DFT results

## extra H atom at an interstitial site near the amorphous HfO2/amorphous In3GaZn2O8 interface, host a-HfO2, depth from interface 2: 0.1 Å, bonded neighbors: 1 O at q = +1, 1 Hf and 1 In at q = -1
HISS results
remark: one site in one model; shallow levels aren't counted
q for E_VBM ≤ EF ≤ E_CBM in a-In3GaZn2O8: 1 e

## extra H atom at an interstitial site near the amorphous Al2O3/amorphous In3GaZn2O8 interface, host a-In3GaZn2O8, depth from interface 1: 2.1 Å, bonded neighbors: 1 O at q = +1, 1 In and 1 Zn at q = -1
HISS results
remark: one site in one model; shallow levels aren't counted; includes a wider rearrangement of the stack
q for E_VBM ≤ EF ≤ E_CBM in a-In3GaZn2O8: 1 e